Simulation summary

With r2SCAN+rVV10, we obtain for the W interstitial in indium monoantimonide (remark: this charge state isn't settled) a distance from the W atom to its nearest neighbour, Sb (charge +3) of 2.74 Å and a distance from the W atom to its nearest neighbour, In (charge +2) of 2.93 Å.

With r2SCAN, we obtain for a Ce-for-Hf substitution in monoclinic hafnium(IV) oxide a distance from the Ce atom to its nearest neighbour, O (charge -1) of 2.23 Å and a displacement of the Ce atom from the lattice site (charge -1) of 0.08 Å.

Calculations on an ordered monolayer of the thiol C12H23F3S (R-SH → RS* + ½ H2, R = 12,12,12-trifluorododecyl) on unmodified tungsten (110) (molecules packed at 4.72 per nm², 1 to a cell) with BEEF-vdW on rev-vdW-DF2 geometries (remark: this kind of calculation missed its lab check; such changes were mostly too negative) yield a change in work function on coating of -0.67 eV.

Calculations on the extrinsic stacking fault on (111) in CdSe in F-43m (repeated every 57 Å) with HSE06 on r2SCAN geometries yield a calculated band gap without the fault of 1.486 eV.

Calculations on P on O's site at the I1 stacking fault on (0001) in zinc monoxide in P63mc (defect charge of -1) with r2SCAN (remark: not checked against measurements) yield a segregation energy (on the site nearest the fault plane, negative if bound, from the side of the polar fault on which the guest's energy is lower) of -0.049 eV.

Calculations on an O atom (of a hydroxyl; neighbours In at 2.18 Å (which has 5 O), In at 2.25 Å (5 O), In at 2.29 Å (6 O); H at 1.007 Å; 1.01 Å from the defect) at interstitial H (charge +1; as a hydroxyl; nearest metals In at 2.5 Å, In at 2.7 Å, In at 2.7 Å, Ga at 2.8 Å and Ga at 2.9 Å) in amorphous In-Ga-O with In:Ga = 3:1 with r2SCAN (remark: such values missed their lab check; a learned potential made the glass; includes a lasting rearrangement of the glass) yield a quadrupole coupling C_Q of ¹⁷O of -4.33 MHz and a field-gradient asymmetry η of 0.57.

With r2SCAN, we obtain for the C vacancy in 4H-carborundum (at the k site of C, total magnetic moment 1 μ_B for q = -1 and 0 μ_B for q = -2) (remark: one charge is never the lowest (negative U); this level is far from its measurements; such values missed their lab check) a relaxation energy (charge -1, from the geometry of charge -2) of 0.56 eV, a Huang Rhys factor (charge -1, from the geometry of charge -2) of 18, an effective phonon energy (charge -1, along the -1/-2 configuration coordinate) of 27 meV, a relaxation energy (charge -2, from the geometry of charge -1) of 0.68 eV, a Huang Rhys factor (charge -2, from the geometry of charge -1) of 17 and an effective phonon energy (charge -2, along the -1/-2 configuration coordinate) of 37 meV.

Calculations on 4H-SiC:Ga (P63mc, [Ga] = 3.0×10²¹ cm⁻³, 6.25% of Si sites) (periodic array of neutral dopants, site beside 4 C (hexagonal), at the undoped r2SCAN lattice, site symmetry 3m) with r2SCAN (remark: not checked against measurements; another form is close in energy, and other methods may prefer it; the moment in the relaxation may come from a coarse k-mesh) yield a magnetic moment per dopant of 0.10 μB.

Calculations on surface-bound CH3Cl on (210)-oriented TiSi (silicon termination, axial lengths b < c < a) with r2SCAN+rVV10//rev-vdW-DF2 (remark: the same calculation in rev-vdW-DF2 missed its lab check) yield an adsorption energy (negative if bound) of -0.77 eV and a formation energy (against CH4(g), HCl(g) and H2(g)) of 0.17 eV.

With r2SCAN ΔSCF on r2SCAN+rVV10 geometries, we obtain for a surface N atom (bonded to 2 H and 2 Si; donating 2 H bonds to N; 1.4 Å below the adsorbate-free surface's top heavy atom) beside the adsorbed product of the step N-MoF5* + NH3 → N-MoF4(NH2)* + HF (earlier: MoF6 binds at N-H and loses F as HF) on β-Si3N4(0001) with 6.0 NH2 and 6.0 NH per nm² (coverage 0.67 per nm²) (remark: its lab check passed, but had no case like this; the product may have lower forms) a core-level N 1s binding energy (from the vacuum level of the adsorbate-free surface, calibrated to one measured line) of 403.17 eV, a core-level N 1s binding-energy shift (relative to the substrate's own line) of 2.75 eV, an initial-state part of the N 1s shift (relative to the substrate's own line) of 2.22 eV and a final-state (screening) part of the N 1s shift (relative to the substrate's own line) of 0.53 eV.

Calculations on the reaction SiCl2I* → SiCl2* + I* on Si-terminated CoSi2(111) with rev-vdW-DF2 yield a Si-I distance in the transition state (breaking bond) of 2.71 Å, a magnitude of the transition state's imaginary frequency (rigid slab) of 21 cm-1, a net Bader charge on the adsorbate in the transition state of -0.12 e and a zero-point correction to the forward barrier of -0.01 eV.

Calculations on a free-standing (111) slab of polar orthorhombic (Pca21) ZrO2 with 5 cation layers (polar c axis, OH⁻ groups added to the positive face and H⁺ ions to the negative face, 2 of each per 46 Å² surface cell) with r2SCAN+rVV10 (remark: the same calculation in HSE06 missed its lab check; sensitive to the arrangement of H; the k-mesh can miss a band edge) yield an ionisation energy (from the bulk band edge, polarization's positive face) of 5.76 eV and an ionisation energy (from the bulk band edge, polarization's negative face) of 5.74 eV.